tetragonal ordered Hf0.2Zr0.8C (space group I4/mmm), (101)-oriented surface, top layer a half layer of C, then Zr, C, Zr, C, Zr, C and Hf and, on the other side, top layer a half layer of C, then Zr, C and Hf / DFT (r2SCAN) / mean surface energy 3.62 J/m² / mean tensile surface stress averaged over directions 0.3 N/m
rhombohedral ordered Sr0.25Ca0.75Al2 (space group R3m), (01-12)-oriented surface, top layer a half layer of Al, then 2 Ca and, on the other side, top layer a half layer of Al, then SrCa / DFT (r2SCAN) / mean surface energy 0.94 J/m² / mean tensile surface stress averaged over directions 1.2 N/m
monoclinic SrRhPdBi2 (space group P21/m), (001)-oriented surface, top layer a half layer of Sr, then Bi and, on the other side, top layer a half layer of Sr, then Pd / r²SCAN+rVV10 / mean surface energy 1.02 J/m² / mean tensile surface stress averaged over directions -0.2 N/m
tetragonal ordered LaPd2In0.5Ga1.5 (space group P-4m2), (001)-oriented surface, top layer Ga, then 2 Pd and, on the other side, top layer La, then Pd / DFT (r2SCAN) / mean surface energy 1.28 J/m² / mean tensile surface stress averaged over directions 1.6 N/m